Simulation summary

Si(111) terminated with one F per outermost Si atom, etch step (*Si)3Si• + BCl3(g) → (*Si)3SiCl + BCl2(g) (the dangling bond taking Cl from BCl3), 1.15 nm² cell | HSE06-D3(BJ)//r2SCAN+rVV10 (remark: not checked against measurements) | E_ads before reaction (negative = bound) -0.35 eV | overall reaction energy, separated reactants to separated products 0.93 eV | reaction energy to the adsorbed products, referenced to the separated reactants, excluding desorption 0.69 eV | energy to desorb the gaseous product 0.23 eV
amorphous SiO₂ (4.1 OH/nm²), etch step (*O)2SiF2 + HF(g) → (*O)SiF3 + *OH (HF breaking the Si-O back bond; once the site has reacted with 1 HF), at a site where one Si atom starts bonded to F at 1.57, F at 1.58, O at 1.59, O at 1.61 Å, 1.45 nm² cell | rev-vdW-DF2//r2SCAN+rVV10 (remark: not checked against measurements; one patch of a glass that a learned potential made; one site of one small amorphous model; the surface is metastable, as it has a lower form) | E_ads before reaction (negative = bound) -0.61 eV | ΔE from the separated reactants to the product -0.62 eV